Calculated properties

ScTaSn [P4/nmm]
functional: r²SCAN
smallest tantalum–tantalum separation d_min: 2.89 angstrom
minimum Ta–Sn interatomic distance: 2.93 angstrom
minimum Sc–Sn interatomic distance: 2.94 angstrom

La1 Mn1 N4 Sr1 [P2_1/m, #11]
functional: r²SCAN
minimum Mn–N interatomic distance: 1.66 angstrom
minimum La–N interatomic distance: 2.49 angstrom
minimum Sr–N interatomic distance: 2.63 angstrom

C8H14Cl5InN6O3 [P-1, #2]
functional: r2SCAN+rVV10
minimum In–O interatomic distance: 2.35 angstrom

Ga6 Ir4 La1 [P-6m2, #187]
functional: r²SCAN
minimum Ir–Ga interatomic distance: 2.54 angstrom
minimum La–Ga interatomic distance: 3.19 angstrom

Ag1 Ca3 Te8 Y3 [R-3m, #166]
functional: r2SCAN+rVV10
minimum Y–Te interatomic distance: 3.06 angstrom
minimum Ag–Te interatomic distance: 3.11 angstrom
minimum Ca–Te interatomic distance: 3.13 angstrom

Ba1 Se16 Ti12 [P-1, #2]
functional: r²SCAN
minimum Ti–Se interatomic distance: 2.55 angstrom
minimum Ba–Se interatomic distance: 3.35 angstrom

V2CoGa [P4/mmm]
functional: r²SCAN
minimum Co–Ga interatomic distance: 2.56 angstrom
smallest vanadium–vanadium separation d_min: 2.56 angstrom

I2 Li5 S3 Sb1 [Pnnm, #58]
functional: r²SCAN
minimum Li–S interatomic distance: 2.42 angstrom
minimum Sb–S interatomic distance: 2.45 angstrom
minimum Li–I interatomic distance: 2.78 angstrom